DFT results

Compound	System	Theory	Lowest optical phonon frequency at Γ (imaginary shown as negative) [1/cm]
wurtzite ZnS	-1.5% (11-20) biaxial strain	PBEsol	65.57